Simulation summary

[a collision-limit estimate on ωB97M-V//PBE0-D3(BJ)] the gas-phase reaction Hf(OMe)3(OEt) → Hf(OMe)2(OEt) + OMe (remark: not checked against measurements): log10 of an upper bound on the high-pressure rate constant in s⁻¹ (200 °C) = -33.5, log10 of an upper bound on the high-pressure rate constant in s⁻¹ (300 °C) = -24.1, log10 of an upper bound on the high-pressure rate constant in s⁻¹ (400 °C) = -17.5
[a collision-limit estimate on PBE0-D3(BJ)] the gas-phase reaction PMe2(SMe) → PMe2 + SMe (remark: not checked against measurements): log10 of an upper bound on the high-pressure rate constant in s⁻¹ (200 °C) = -11.7, log10 of an upper bound on the high-pressure rate constant in s⁻¹ (300 °C) = -6.4, log10 of an upper bound on the high-pressure rate constant in s⁻¹ (400 °C) = -2.7